| Formula | Case | Functional | Remark | F 1s core-level shift with respect to F_O in the +1 charge state [eV] | Initial-state term of ΔEB(F 1s) (reference: F on the O site, defect charge +1) [eV] | Final-state relaxation contribution to the F 1s BE shift (reference: F on the O sublattice at charge +1) [eV] |
|---|---|---|---|---|---|---|
| baddeleyite-type HfO₂ | zirconium–fluorine complex (Zr_Hf–F_O), charge -1, on the O site with 3 Hf at 2.04 to 2.14 Å, atom: F with 2 Hf at 2.15 to 2.24 Å, 1 Zr at 2.26 Å and 6 O at 2.46 to 2.78 Å, part of the defect | r²SCAN ΔSCF | such values missed their lab check, which had only other elements | -0.76 | -0.65 | -0.11 |